compound & system & functional & remark & energy of the final state relative to the neutral site alone and HCl in the gas [eV] \\
\hline
non-defective Al-O bond near the Al2O3-on-In0.5Ga0.5As(001) interface (As-terminated) & 1.0 Å into the amorphous Al2O3 from interface 1, the upper As-terminated (001) face of In0.5Ga0.5As against Al2O3, total charge 0, reaction: Al-O + HCl → Al-Cl + H-O & HISS & one path at one site in one model; the bonds that change differ from those named; an end point may not be fully relaxed; not checked against measurements & 0.15 \\